YAgP₂Se₆ [P3̄1c] / r2SCAN+rVV10 / stiffness coefficient c11 65.4 GPa / stiffness coefficient c12 30.4 GPa / stiffness coefficient c13 10.6 GPa / stiffness coefficient c33 29.3 GPa / stiffness coefficient c44 10.4 GPa / stiffness coefficient c15 -4.0 GPa